Computed values

[r²SCAN-D4//ωB97X-D3(BJ)] gaseous GeH3F, name: fluorogermane (remark: this method's mean absolute error is over its lab check's limit): vertical ionization energy = 12.01 eV
[DD-PBE0] N on O's site in amorphous In-Ga oxide (In:Ga = 3:1), at an O site originally bonded to Ga at 1.93 Å, Ga at 1.93 Å, In at 2.13 Å, Fermi level at the conduction band minimum, against ½N2 and ½O2 (remark: a learned potential made the glass; not checked against measurements, and a related check on crystals missed; one site in one model): formation energy (charge +1) = 4.93 eV, formation energy (charge -1) = 3.57 eV